First-principles data

TiTaRu<sub>6</sub> [P4/mmm], neutral vacancy on the Ru sublattice (VRu) (next to 8 Ru, 2 Ta and 2 Ti), 32-atom cell, from the pure elements | r2SCAN+SOC (remark: doubtful: it includes the strain energy of another functional's geometry) | defect formation energy: 2.03 eV
Cs<sub>2</sub>NaScH<sub>6</sub>, (110) film, about 9 Å thick | DFT (PBEsol) | ionization energy: 4.94 eV
Sr2Pd3P3 [Immm], Ca substituting for Sr (next to 6 P and 8 Pd), 12.5% Ca | r2SCAN+SOC | density of states within about 0.4 eV of the Fermi energy: 0.342 states/eV per atom
SiGeS<sub>4</sub> [P2<sub>1</sub>] | PBEsol+D3(BJ) (remark: doubtful: it includes the strain energy of another functional's geometry) | mixing energy relative to SiS<sub>2</sub> and GeS<sub>2</sub> in the P21/c structure: 0.258 meV per atom